ωB97X-D3(BJ) predicts that gaseous SnMe3Br⁺ (doublet, cation of: bromotrimethyltin) has a largest C-Sn-C angle of 130 degrees.